the Ar + Pd system (two neutral atoms in free space) (lowest state found, E(AB) − E(A) − E(B)) was studied in scalar-relativistic r2SCAN (remark: not checked against measurements), where its interaction energy (0.25 Å apart) equals 8759.7 eV, its interaction energy (0.3 Å apart) equals 5835.7 eV, its interaction energy (0.35 Å apart) equals 4013.2 eV, its interaction energy (0.4 Å apart) equals 2794.2 eV, its interaction energy (0.45 Å apart) equals 2009.1 eV and its interaction energy (0.5 Å apart) equals 1483.9 eV.

An O atom (bonded to 1 In, 2 Ga and 1 Zn; to 1 In and 2 Ga without the defect; 3.06 Å from the defect) at an O vacancy (charge +2; the missing O was bonded to 1 In, 1 Ga and 1 Zn; nearest metals Zn at 2.0 Å, Ga at 2.5 Å, In at 2.5 Å, Zn at 3.2 Å and Ga at 3.6 Å) in In-Ga-Zn oxide (amorphous, 4:2:3 metal atomic ratio) was studied in DFT (r2SCAN) (remark: such values missed their lab check; a learned potential made the glass), where its quadrupole coupling C_Q of ¹⁷O equals 2.15 MHz and its field-gradient asymmetry η equals 0.47.

An O atom (bonded to 2 In and 2 Zn; 2.75 Å from the defect) at an O vacancy holding one H (charge -1; as H on metal; the missing O was bonded to 4 Zn; nearest metals Zn at 1.3 Å, Zn at 1.7 Å, Zn at 1.7 Å, Zn at 2.8 Å and In at 3.3 Å) in In-Zn-O in the amorphous phase (In:Zn at. ratio 1:3) was studied in DFT (r2SCAN) (remark: not checked against measurements; a learned potential made the glass; it may ionize in a larger cell; metals trap two of the electrons, and in HSE06 such forms are almost never as stable as charge +1; includes a lasting rearrangement of the glass; without the cell's charged background, about 0.2 eV higher per unit of positive charge; with the core hole its sign may differ), where its initial-state O 1s binding-energy shift (relative to its element's mean in the defect-free film) equals -0.21 eV and its initial-state O 1s binding-energy shift (relative to the same atom without the defect) equals 0.00 eV.

Within hybrid DFT (HSE06), diffusion of interstitial Be in ZnO (path: the lowest for long-range travel within one plane, charge +2) (remark: not checked against measurements) is found to have a lowest principal value of the saddle's elastic dipole less the ground state's orientation average (positive if it expands the crystal) of -6.1 eV, a middle principal value of the saddle's elastic dipole less the ground state's orientation average (positive if it expands the crystal) of -1.3 eV and a highest principal value of the saddle's elastic dipole less the ground state's orientation average (positive if it expands the crystal) of -0.5 eV.